an extra Li atom in amorphous W2C, relaxed from the largest voids, mean over sites; r2SCAN meta-GGA (remark: a learned potential made the glass); Bader charge of Li (at the easiest hop's saddle): 0.80 e; Bader volume of Li (at the easiest hop's saddle): 2.5 Å³; magnetic moment of Li (at the easiest hop's saddle): 0 μB; distance from Li to its nearest atom (at the easiest hop's saddle): 1.95 Å
IrSi (space group Pnma), Li on Si's site; r2SCAN meta-GGA; Bader charge of Li: 0.84 e; magnetic moment of Li: 0 μB; relaxation volume: -0.7 Å³; shortest Li-Ir distance: 2.49 Å; shortest Li-Si distance: 2.65 Å